Simulation summary

Task: estimate the r2SCAN + Kubo-Greenwood on PBEsol geometries result for randomly distributed substitutional Si on Co sites in Co2Si (Pnma) (6.2 defects per 100 total sites or 9% of Co sites, initial moments parallel, no phonons, isotropic average, spin-up and spin-down conductivities summed) (remark: may be somewhat high, as the method gives the perfect crystal a resistivity too; spin mixing could raise it; the host has few or slow carriers, so it may be off severalfold; any ferromagnetism of this host is weak, and may not be real; this functional tends to overestimate metals' moments).
Answer: residual resistivity 173 μΩ cm and residual resistivity per defect concentration 28 μΩ cm per % of sites

Q: What does r2SCAN + Kubo-Greenwood on PBEsol geometries give for randomly distributed substitutional Ta on W sites in W (Im-3m) (12.0 defects per 100 lattice sites, static lattice, directionally averaged) (remark: the extrapolation to zero broadening is over 20% unsure; spin-orbit coupling, which is left out, would probably raise it)?
A: The residual resistivity is 4.4 μΩ cm and the residual resistivity per defect concentration is 0.37 μΩ cm per % of sites.

Q: What does r2SCAN + Kubo-Greenwood on PBEsol geometries give for the amorphous phase of Ru60Mo15N25 (liquid-quenched, without atomic vibrations) (remark: this method missed its lab check on glasses; a learned potential made the glass)?
A: The residual resistivity is 136 μΩ cm.

Task: estimate the PBEsol + Kubo-Greenwood result for atomic site-swapping disorder in Al3Ru2 (I4/mmm) (chemical long-range order 0.50 (1 ordered, 0 random), started with aligned moments, no lattice vibrations, averaged over all directions, both spin channels combined as parallel resistors) (remark: not checked against measurements; spin mixing could raise it; a cell changed shape, which a film might not allow; relaxed without spin).
Answer: residual resistivity 238 μΩ cm